First-principles data

* bond scission in SiH3SiH* to give SiH3* and SiH* on ZrSi2(021) with Si termination (axis convention c < a < b): harmonic transition-state theory on r2SCAN+rVV10//rev-vdW-DF2 (remark: the same calculation in rev-vdW-DF2 missed its lab check on barriers; the barrier may be far too high, as the path may not begin at the reactant's lowest pose; the path may not begin at the reactant's pose) log10 of the backward rate constant in s⁻¹ (300 °C, per site at unit coverages) 0.6
* α-Al2O3(0001) bearing 15.3 bridging OH per nm² (hydroxylated), reaction O-H* + O-Al(acac)2* → (O)2Al(acac)* + Hacac (later ligand exchange; following O-H* + Al(acac)3 → O-Al(acac)2* + Hacac; the grafted Al is bonded to one O and two OH of the surface), 1.37 nm² cell: RPBE//r2SCAN+rVV10 (remark: r2SCAN+rVV10 missed its lab check on barriers) activation barrier 1.04 eV, reverse barrier (from the adsorbed products) 0.33 eV
* cubic O3Y2, Ge incorporated on the Y sublattice, on the Y site with 6 O neighbours at a mean 2.28 Å, net spin 0 μB at charge -1 and 1 μB at charge -2, in a metastable form at charge -1: HISS (remark: such values missed their lab check) vertical photoionization energy (electron release from charge -2) 2.45 eV
* gaseous CoH(iPr-amd), name: (N,N'-diisopropylacetamidinato)hydridocobalt: B2GP-PLYP-D3(BJ)//ωB97X-D3(BJ) (remark: not checked against measurements; spin-contaminated) adiabatic electron affinity 0.73 eV, anion vertical detachment energy 1.06 eV
* reaction Ir(C2H4)2(acac)* → Ir(C2H4)2* + acac* on Ir(211) precovered with 2.2 Si per nm², 1.82 nm² cell, acac: acetylacetonate: harmonic transition-state theory on r2SCAN+rVV10//rev-vdW-DF2 (remark: the same calculation in rev-vdW-DF2 missed its lab check on clean surfaces' barriers; an adsorbed state may be short-lived; may be too fast, as any rise to the separated fragments isn't counted) log10 of the forward rate constant in s⁻¹ (200 °C) 7.2, log10 of the forward rate constant in s⁻¹ (300 °C) 8.3, log10 of the forward rate constant in s⁻¹ (400 °C) 9.0
* amorphous 4:1:1 indium-gallium-zinc oxide, Ga atom (with a share of the trapped electrons; neighbours O at 1.86, 1.91 and 1.92 Å; nearest metal Zn at 2.41 Å; 1.97 Å from the defect) at an O vacancy (charge 0; the missing O was bonded to 2 In, 1 Ga and 1 Zn; nearest metals Zn at 1.7 Å, Ga at 2.0 Å, In at 2.4 Å, In at 2.6 Å and Ga at 3.2 Å): DFT (r2SCAN) (remark: such values missed their lab check; a learned potential made the glass) quadrupole coupling C_Q of ⁷¹Ga -19.0 MHz, field-gradient asymmetry η 0.64
* Ge(100)-(2×1) surface made up of H–Ge–Ge–SH dimers with all SH groups on one side of the row, band of the antisymmetric N-C stretch of CH3 bonded to N (3 modes per cell) at the reacting site after the step S-H* + Hf(NMe2)4 → S-Hf(NMe2)3* + HNMe2, 1.3 nm² cell: r2SCAN+rVV10 (remark: the product may have lower forms) mean length of the stretching bonds 1.448 Å, Cartesian force constant between the bond's two atoms (along the bond) 20.6 eV/Å²
* amorphous In-Zn mixed oxide with a molar In-to-Zn ratio of 1:3, Zn atom (bonded to 4 O; 3.25 Å from the defect) at an O vacancy holding one H (charge -1; as H on metal; the missing O was bonded to 1 In and 3 Zn; nearest metals In at 1.5 Å, Zn at 1.8 Å, Zn at 1.9 Å, Zn at 2.2 Å and In at 3.3 Å): DFT (r2SCAN) (remark: not checked against measurements; a learned potential made the glass; it may ionize in a larger cell; metals trap two of the electrons, and in HSE06 such forms are almost never as stable as charge +1; without the cell's charged background, about 0.2 eV higher per unit of positive charge; with the core hole its sign may differ) initial-state Zn 1s binding-energy shift (relative to its element's mean in the defect-free film) -0.14 eV, initial-state Zn 1s binding-energy shift (relative to the same atom without the defect) -0.32 eV
* fluorite CaF2, diffusion of interstitial Cr, path: the lowest for long-range travel, charge +3: DFT (r2SCAN) (remark: the supercell may bias an open shell's anisotropy; not checked against measurements) lowest principal value of the saddle's elastic dipole less the ground state's orientation average (positive if it expands the crystal) -2.4 eV, middle principal value of the saddle's elastic dipole less the ground state's orientation average (positive if it expands the crystal) 2.2 eV, highest principal value of the saddle's elastic dipole less the ground state's orientation average (positive if it expands the crystal) 10.4 eV
* the gas-phase abstraction Rh(MeCp)(chd) + Cl → Rh(cyclo[CH2CHCHCHCHCH])(MeCp) + HCl, chd: 1,3-cyclohexadiene: PBE0-D3(BJ)//ωB97X-D3(BJ) (remark: the same calculation in ωB97M-V missed its lab check on transition metals' reaction enthalpies) reaction enthalpy at 298 K -87.3 kJ/mol
* orthorhombic Sb2Se3, Pb incorporated on the Sb sublattice, on the 4c site with 6 Se neighbours at a mean 2.95 Å, with the pure elements as reservoirs: hybrid DFT (HSE06) (remark: not checked against measurements) formation energy with Fermi level in mid gap -0.48 eV, most stable charge with Fermi level in mid gap -1 e, formation energy with Fermi level at valence band top (charge +1) -0.39 eV, formation energy with Fermi level at valence band top (charge -1) 0.24 eV
* an In dangling bond (backed by two As and one O) near the interface of Al2O3 on In-terminated InAs(001), 0.7 Å into the InAs from interface 2, the lower cation-terminated (001) face of InAs against Al2O3, total charge +1, reaction: In-H → bare In + H in a nearby bond: DFT (r2SCAN) (remark: one path at one site in one model; may include a change elsewhere in the stack; only H's modes are counted, with one too many at the saddle; not checked against measurements) zero-point correction to the forward barrier (with hydrogen) -0.025 eV, zero-point correction to the forward barrier (with deuterium) -0.017 eV, zero-point correction to the reverse barrier (with hydrogen) -0.004 eV, zero-point correction to the reverse barrier (with deuterium) -0.003 eV, zero-point correction to the reaction energy (with hydrogen) -0.021 eV, zero-point correction to the reaction energy (with deuterium) -0.015 eV
* monoclinic HfO2, complex of Al incorporated on the Hf sublattice and La incorporated on the Hf sublattice, charge -1, spin 1/2, about C1 symmetry, nucleus: La with 8 O at 2.23 to 3.26 Å, part of the defect, 2.47 Å from the atom with the most spin: r2SCAN on HSE06 geometries (remark: this charge is never the stable one; the isotropic part lacks core polarization) isotropic ¹³⁹La hyperfine coupling a 99.7 MHz, axial ¹³⁹La hyperfine coupling b (A∥ = a + 2b) 22.0 MHz
* amorphous 10:1:1 indium-gallium-zinc oxide, In atom (bonded to 6 O at 2.08 to 2.38 Å), defect-free, quenched sample 6: DFT (r2SCAN) (remark: such values missed their lab check, which had only other elements; a learned potential made the glass) quadrupole coupling C_Q of ¹¹⁵In -239 MHz, field-gradient asymmetry η 0.61
* the gas-phase dissociation La(OH)(OiPr)2 → La(OiPr)2 + OH: PBE0-D3(BJ)//ωB97X-D3(BJ) (remark: not checked against measurements) bond dissociation energy at 0 K 4.92 eV
* AlI3 adsorbate on the NiAl(110) slab with mixed Al–Ni termination and a pre-existing adlayer of 8.5 CO units per nm², 0.94 nm² cell: rev-vdW-DF2 net Bader charge on the adsorbate 0.15 e, work function change on adsorption 0.65 eV, highest harmonic wavenumber of the adsorbate 387 cm-1
* the aqueous cleavage of the Ge-Ge bond of Ge(GeH3)(OH)F-GeH3 (a cluster model of germanium) by F⁻, 3 further explicit waters, etchant at 1 mol/L, associative path: r2SCAN-D4/SMD//B3LYP-D4 (remark: this method missed its lab check; ωB97M-V's barriers for Ge and SiGe are far above those from measured etch rates) Gibbs energy barrier at 25 °C (largest rise from the reactants or any minimum reached first) 122.4 kJ/mol, log10 of the Eyring rate per bond in s⁻¹ (25 °C, 1 mol/L of etchant) -8.7
* a single Ni adatom at an A step (with a square microfacet) of Re(0001): DFT (PBEsol) energy at the step's foot relative to the terrace -0.976 eV
* homogeneous gas reaction Ta(CH3O)5 + OH → Ta(CH3O)4(HCHO) + H2O (abstraction route): r2SCAN-D4//ωB97X-D3(BJ) (remark: the same calculation in ωB97M-V missed its lab check on transition metals' reaction enthalpies) reaction enthalpy at 298 K -108.6 kJ/mol
* adsorbed AlH(CH3)2Cl on Al-terminated Ni2Al3(10-11): rev-vdW-DF2 net Bader charge on the adsorbate -0.92 e, work function change on adsorption (one adsorbate per 1.21 nm²) 0.11 eV, highest harmonic wavenumber of the adsorbate 3002 cm-1
* Mo substituting for Al at the Σ3 (111)[1-10] symmetric tilt grain boundary in IrAl with the CsCl structure, most stable site, one solute atom per 0.62 nm²: DFT (r2SCAN) shortest Mo-Ir distance from the solute 2.73 Å, shortest Mo-Al distance from the solute 3.14 Å, Bader charge of the Mo solute 1.07 e, Hirshfeld magnetic moment of the Mo solute 0.00 μB, Voronoi volume of the Mo solute 17.1 Å³
* reaction Ti(N(CH3)2)4* → Ti(N(CH3)2)3* + N(CH3)2* on Si-terminated C54-TiSi2(111) precovered with 3.9 N(CH3)2 per nm², 1.82 nm² cell: optB88-vdW//rev-vdW-DF2 (remark: the same calculation in rev-vdW-DF2 missed its lab check on clean surfaces' barriers; the search may have missed a lower arrangement of the layer) activation barrier from the adsorbed reactant 2.32 eV, energy of the transition state relative to the gas-phase reactant 1.46 eV
* rutile O2Sn, complex of Ga incorporated on the Sn sublattice and Ta incorporated on the Sn sublattice, charge +1, spin 1/2, about Cs symmetry, nucleus: Ta with 6 O at 1.90 to 2.06 Å, part of the defect, 4.83 Å from the atom with the most spin: hybrid DFT (HSE06) (remark: transition-metal guests' couplings missed their lab check; the PAW potential made test molecules' isotropic parts too large; the isotropic part lacks core polarization; in a test radical the isotropic part was over 25% off the all-electron value) principal ¹⁸¹Ta hyperfine value (smallest in size) -0.18 MHz, principal ¹⁸¹Ta hyperfine value (middle in size) -0.38 MHz, principal ¹⁸¹Ta hyperfine value (largest in size) -0.45 MHz
* gas-phase dissociative electron attachment e⁻ + TaCl4(hfac) → TaCl3(hfac)⁻ + Cl, hfac: hexafluoroacetylacetonato: PBE0-D3(BJ)//ωB97X-D3(BJ) (remark: not checked against measurements) thermochemical threshold energy at 0 K 0.33 eV